orthorhombic In₆TaVO₈ [#25], -1.6% biaxial strain parallel to (001)
functional: HSE06
calculated band gap: 1.8 eV

cubic CsLi₃Ta₄Se₁₂ [#204]
functional: HSE06
calculated band gap: 0.2 eV

tetragonal PdNiSn₂ [#99], +3% biaxial strain parallel to (001)
functional: v2-sregTM
calculated band gap: 0.0 eV

Sc2FeIr [P4/mmm]
functional: PBEsol
calculated band gap: 0.0 eV

Ca3Sc2O6 [I4/mmm]
functional: HSE06
calculated band gap: 4.4 eV

monoclinic HgMnCl₆ [#12]
functional: rev-vdW-DF2
calculated band gap: 0.4 eV

tetragonal Mg₂CuAlTe₄ [#121]
functional: DD-r²SCANH
calculated band gap: 2.7 eV

rhombohedral Hf₃VTe₈ [#166]
functional: LDA
calculated band gap: 0.0 eV

cubic Na₃TeF [#221], +1.5% biaxial strain parallel to (001)
functional: HSE06
calculated band gap: 2.9 eV

rhombohedral KNaBeGeF₆ [#146]
functional: revM06
calculated band gap: 7.7 eV

hexagonal YSeH [#187]
functional: evGW0@PBEsol
calculated band gap: 2.6 eV

monoclinic YIn₂BiTe₄ [#10]
functional: HSE06
remark: doubtful: so small a gap may close between the k-points
calculated band gap: 0.1 eV

tetragonal CuCdHgGaTe₄ [#82]
functional: evGW0@r²SCAN
calculated band gap: 0.8 eV

Pb5SnZnSe7 [R3m], +2% uniaxial strain along [0001]
functional: PBEsol
calculated band gap: 0.0 eV

trigonal In₄NP₂As [#156]
functional: sX-LDA
calculated band gap: 0.0 eV

tetragonal CaNi₂Sb₂O₄Se₂ [#139], ε_[110] = -1.2%, uniaxial
functional: PBEsol+DMFT
calculated band gap: 0.0 eV